According to PBE0-D3(BJ), the gas-phase reaction Pt(CO)3(py) → Pt(CO)2(py) + CO (py: pyridine) has a Pt-C bond distance to the departing ligand in the reactant complex of 1.915 Å, a sum of Wiberg-Mayer bond orders to the leaving ligand of 0.81, a reciprocal of the compliance constant of the bond that breaks of 247 N/m, a Q_Bader(L), L = leaving ligand, reactant geometry of -0.14 e and a ΔE_elec for dissociation into unrelaxed fragments of 187 kJ mol⁻¹.